{"compound": "gallium nitride", "system": "Cd substituting for Ga next to Fe substituting for Ga, charge 0, spin 2, about C1 symmetry, nucleus: Ga with 4 N at 1.93 to 1.97 Å, 3.19 Å from the atom with the most spin", "method": "PBEsol on HSE06 geometries", "e²qQ/h for ⁶⁹Ga [MHz]": 10.5, "Voronoi atomic spin population ρ [electrons]": 0.013}
{"compound": "indium gallium zinc oxide", "space_group": "R3m, no. 160", "system": "S substituting for O, ordered model, O site with 1 Ga and 3 Zn neighbors, q = 0", "method": "HSE06 (partly with r2SCAN force constants) + T-matrix", "remark": "not checked against measurements; the real, disordered material conducts heat much less well", "lowest phonon resonance frequency (sharp or broad resonance) in the scattering phase shifts [THz]": 2.6}
{"compound": "initially bare tetragonal SrTiO3(001), SrO-ended, after adsorbing 7.4 HF per nm²", "system": "1.21 nm² cell", "method": "r2SCAN+rVV10", "remark": "a rebuilt layer, which a real surface needn't reach", "mean Bader charge of lifted surface Sr bonded to 4 F from the added atoms, before modification [e]": 1.61, "mean Bader charge after the modification, lifted surface Sr bonded to 4 F of the added atoms [e]": 1.72}
{"compound": "beta-Si3N4", "space_group": "P63/m", "system": "P on Si's site next to Ti on Si's site, charge 0, spin 1/2, about C1 symmetry, nucleus: Si with 4 N at 1.67 to 1.76 Å, 2.95 Å from the atom with the most spin", "method": "PBEsol on HSE06 geometries", "remark": "the isotropic part lacks core polarization", "isotropic hyperfine interaction with the ²⁹Si nucleus [MHz]": -24.5, "²⁹Si anisotropic hyperfine parameter b (with A∥ = a + 2b) [MHz]": -0.66}
{"compound": "activated complex in the gas-phase protolytic reaction RhCl(PF3)2 + (CH3)2NNH2 → Rh(CH3N(CH3)NH)(PF3)2 + HCl", "system": "on the S = 0 spin surface", "method": "ωB97X-D3(BJ)", "interatomic distance R(H-Cl) of the incipient bond [Å]": 1.69, "Mayer bond order of the forming H-Cl bond": 0.50}
{"compound": "In2O3 with an amorphous structure", "system": "reaction In-O + H2 → In-H + H-O of one molecule with one In-O bond, one typical site: 2.24 Å bond, attacked In with 6 O neighbors, leaving O with 4 In neighbors, angles to the bond 97°, 99° and 111°", "method": "r2SCAN+rVV10", "remark": "a learned potential made the glass", "zero-point energy correction to the pre-reaction complex energy (relative to the free gas and the empty glass) [eV]": 0.21}
{"compound": "aluminum nitride", "system": "Hf substituting for Al next to Li substituting for Al, charge +1, spin 1, about Cs symmetry, nucleus: Hf with 5 N at 1.99 to 2.82 Å, part of the defect, 4.43 Å from the atom with the most spin", "method": "PBEsol on HSE06 geometries", "remark": "the isotropic part lacks core polarization", "isotropic hyperfine coupling constant of ¹⁷⁷Hf [MHz]": -0.60, "dipolar ¹⁷⁷Hf hyperfine coupling constant T (A∥ = a_iso + 2T) [MHz]": 1.22}
{"compound": "α-quartz SiO2(0001) with 9.7 geminal silanols per nm², after adding 2.8 HF per nm²", "system": "one impact of a neutral 50 eV Ar atom, incident along the normal, on a line that passes 1.49 Å from H 2.4 Å above the top and 1.65 Å from O 1.6 Å above the top, slab at 0 K, depths below the host's highest atom, negative above it", "method": "r2SCAN molecular dynamics", "remark": "one trajectory, not a mean", "projectile depth in the 0.8 fs snapshot [Å]": -4.97, "projectile depth in the 5 fs snapshot [Å]": -4.32, "projectile depth in the 9.2 fs snapshot [Å]": -3.67, "projectile depth in the 13.4 fs snapshot [Å]": -3.02, "projectile depth in the 17.6 fs snapshot [Å]": -2.39, "projectile depth in the 22 fs snapshot [Å]": -1.76}